Calculations on interstitial C near the interface of SiO2 on 4H-SiC(11-20) (4.7 Å into the amorphous SiO2 from interface 1, bonded to 2 O + 1 Si at charge +2, bonded to 1 O + 2 Si at charge -2) with HSE (remark: one site in one model; one charge is only metastable; not converged with the cell's size; this method missed its lab check) yield a transition level above valence band of 4H-SiC (-1/-2) of 3.59 eV, a transition level below conduction band of 4H-SiC (-1/-2) of -0.45 eV, a transition level above valence band of amorphous SiO2 (-1/-2) of 5.89 eV and a transition level below conduction band of amorphous SiO2 (-1/-2) of 1.58 eV.